Simulation summary

[r²SCAN] cobalt aluminide (CoAl) (space group Pm-3m), B at a vacancy trap on the Al sublattice, B coordinated by 8 Co and 6 Al (remark: run without spin, though r2SCAN would give the crystal moments): shortest B-Co distance = 2.33 Å, shortest B-Al distance = 2.83 Å, distance of B from the nearest ideal Al site (a vacated one) = 0.00 Å
[r²SCAN] B substituting for Si at the Σ3 (112)[1-10] symmetric tilt grain boundary in fluorite CoSi2, areal solute density 0.96 atoms/nm²: shortest B-Co distance = 1.95 Å, shortest B-Si distance = 2.28 Å, Bader charge of the B solute = -0.30 e, expansion normal to the boundary, relative to the clean one = -0.05 Å
[RPBE] cobalt (Co) (space group Fm-3m), interstitial boron (B_i) diffusion, ferromagnetic, highest transition state on the 3D diffusion path, B with 6 Co neighbors: shortest B-Co distance = 1.79 Å, distance of B from the nearest ideal Co site = 1.26 Å, length of B's hop = 2.51 Å